formula  system  method  d(Ru–Si), mean over bonds between added atoms and substrate [Å]
Si* on hcp Ru(0001), one adsorbate per cell  simulation cell covering 101 Å² of surface  r²SCAN  2.34